First-principles data

gas-phase electron-impact dissociative ionization BH2(AsH3) + e⁻ → BH(AsH3)⁺ (rearranged) + H + 2e⁻ by B2GP-PLYP-D3(BJ)//ωB97X-D3(BJ) (remark: not checked against measurements; the neutral has a lower form) -> thermodynamic energy threshold E_thr at 0 K 10.45 eV
gas-phase dissociative electron attachment e⁻ + Ru(cod) → Ru⁻ + cod, cod: 1,5-cyclooctadiene by r²SCAN-D4//ωB97X-D3(BJ) (remark: not checked against measurements; an atom's spin-orbit lowering may be too small) -> thermodynamic energy threshold E_thr at 0 K 2.45 eV
the gas-phase dissociative ionization e⁻ + CuCl(PH3) → CuCl⁺ + PH3 + 2 e⁻ by PBE0-D3(BJ)//ωB97X-D3(BJ) (remark: not checked against measurements) -> thermodynamic energy threshold E_thr at 0 K 11.72 eV
gas-phase dissociative ionization e⁻ + SiH(NHtBu) → Si(NHtBu)⁺ + H + 2 e⁻ by CCSD(T)//ωB97X-D3(BJ) (remark: not checked against measurements) -> thermodynamic energy threshold E_thr at 0 K 9.50 eV
gas-phase dissociative electron attachment e⁻ + IrMeCl3 → IrMeCl2 + Cl⁻ by PBE0-D3(BJ)//ωB97X-D3(BJ) (remark: not checked against measurements) -> thermodynamic energy threshold E_thr at 0 K -1.07 eV
gas-phase ion-pair formation e⁻ + Rh(Me-amd)(CO) → Rh(CO)⁺ + Me-amd⁻ + e⁻, Me-amd: N,N'-dimethylacetamidinato by ωB97M-V//ωB97X-D3(BJ) (remark: not checked against measurements; far from the other functionals) -> thermodynamic energy threshold E_thr at 0 K 9.02 eV
gas-phase dissociative ionization e⁻ + InMe(AsH3) → In(AsH3) + CH3⁺ + 2 e⁻ by r²SCAN-D4//ωB97X-D3(BJ) (remark: not checked against measurements) -> thermodynamic energy threshold E_thr at 0 K 12.19 eV
gas-phase dissociative ionization e⁻ + GaCl2(SMe) → GaCl(SMe)⁺ + Cl + 2 e⁻ by B2GP-PLYP-D3(BJ)//ωB97X-D3(BJ) (remark: not checked against measurements) -> thermodynamic energy threshold E_thr at 0 K 11.54 eV